Cd4Hg2Se2Te3S (C2) by DFT (r2SCAN) → mean electron effective mass 0.05 m_e
VIrGe (F-43m) by mTASK → mean electron effective mass 0.46 m_e
Sn3N4 (R-3m) by DFT (r2SCAN) → mean electron effective mass 0.07 m_e
Cs4ZnSb2 (R-3m) by r2SCAN+SOC → mean electron effective mass 0.29 m_e
Ag2TeI4 (I4/m) by DFT (PBEsol) → mean electron effective mass 0.55 m_e
Na2LaO6I (R-3) by AM05 → mean electron effective mass 0.83 m_e
Al2In2P3Sb (Pmm2) by HISS+SOC → mean electron effective mass 0.28 m_e
KBrCl2 (P63/mmc) by mTASK → mean electron effective mass 2.11 m_e
HfGeO4 (I41/amd) by DFT (r2SCAN) → mean electron effective mass 0.47 m_e
Na2LiCe3S6 (C2/m) by DFT (r2SCAN) (remark: doubtful) → mean electron effective mass 1.03 m_e
LaPbO2Cl (I4mm) by DFT (r2SCAN) → mean electron effective mass 0.52 m_e
Mg3ZnGe2O8 (R-3m) by v2-sregTM → mean electron effective mass 0.31 m_e
SnPb2SiO8 (Immm) by hybrid DFT (HSE06) → mean electron effective mass 0.19 m_e
LiSrAs (P63/mmc) by DFT (PBEsol) → mean electron effective mass 0.40 m_e
SrHN (I4mm) by DFT (r2SCAN) → mean electron effective mass 0.32 m_e
InGaAlN3 (P3m1) by LMBJ → mean electron effective mass 0.23 m_e
ZnWN2 (P63/mmc) by DFT-LDA (remark: doubtful: the gap is so narrow that the bands may be inverted) → mean electron effective mass 0.44 m_e
LiTiRuBi (F-43m) by DFT-LDA → mean electron effective mass 0.94 m_e
NaKSeO4 (I-4) by MS-B86bl → mean electron effective mass 0.72 m_e
KLiO (I4/mmm) by DFT-LDA → mean electron effective mass 0.48 m_e
Cd4ZnTe5 (R3m) by WC → mean electron effective mass 0.07 m_e
K2LuInO4 (P2/m) by DFT (PBEsol) → mean electron effective mass 0.32 m_e
RbCdP (P4/nmm) by optPBE-vdW → mean electron effective mass 0.10 m_e
AgAlC4P2N2 (Cmm2) by AM05 → mean electron effective mass 1.85 m_e
MgZnCdSnSe4 (I-4) by DFT (PBEsol) → mean electron effective mass 0.51 m_e
Sr2SnO3F2 (P4/nmm) by DFT (r2SCAN) → mean electron effective mass 0.40 m_e
Na2LaInTe4 (P2/m) by MVS → mean electron effective mass 0.38 m_e
Ba2Ca4P2SbAs (I4mm) by r2SCAN-L → mean electron effective mass 0.57 m_e
Cd3Al2Se6 (R3) by DFT (PBEsol) → mean electron effective mass 0.15 m_e
La2CuPS5 (Ima2) by HISS → mean electron effective mass 0.57 m_e
HgTlInSnI4 (Cm) by r2SCAN+SOC → mean electron effective mass 0.32 m_e
Ti2Rh2AsP (P-4m2) by HLE16 (remark: doubtful) → mean electron effective mass 0.63 m_e